| Crystal | Symmetry | Theory | Remark | Energy relative to the ordered P2/c structure [meV atom⁻¹] |
|---|---|---|---|---|
| GaTaO4 | P2_12_12 | r2SCAN+rVV10 | doubtful: it includes the strain energy of another functional's geometry | 51.54 |
| ScTaO4 | P1 | HSE06 hybrid DFT | - | 44.85 |
| InTaO4 | Pnc2 | HSE06 hybrid DFT | - | 31.73 |
| InNbO4 | P-1 | HSE06 hybrid DFT | - | 73.82 |
| ZnWO4 | Pnc2 | HSE06 hybrid DFT | - | 65.29 |
| Sn3GeTe4 | Fmmm | PET-OMat-S (machine-learned potential) | - | 8.814 |